We ran r2SCAN on the N_C-Mg_Si complex in 4H-silicon carbide (P63mc) (most favourable atomic arrangement for each defect charge) (remark: not checked against measurements) and found that its relaxation volume in charge state +1 with the Fermi level at the valence band maximum is 4.2 Å³, its defect relaxation volume in charge state +1 at E_F = E_CBM is 4.6 Å³, its ∂E^f/∂ε_biax, (001) plane, tensile ε > 0, q = +1, E_F = VBM is -186 meV/%, its lowest slope of formation energy vs. tensile strain among defect orientations, uniaxial stress along [100], charge +1, Fermi level at the valence band maximum is -99 meV/% and its maximum strain derivative of the defect formation energy over orientations, uniaxial tension along [100], charge state +1, Fermi level at the VBM is -27 meV/%.

When Ge on Al's site next to La on Al's site in α-Al2O3 (R-3c) (in its lowest form at each charge) is calculated with r2SCAN (remark: not checked against measurements), the relaxation volume in charge state +1 with the Fermi level at the valence band maximum is 19.6 Å³, the defect relaxation volume in charge state +1 at E_F = E_CBM is 27.6 Å³, the ∂E^f/∂ε_biax, (001) plane, tensile ε > 0, q = +1, E_F = VBM is -565 meV/% and the formation energy change per unit tensile strain under [100] uniaxial stress, q = +1, E_F at the valence band maximum is -199 meV/%.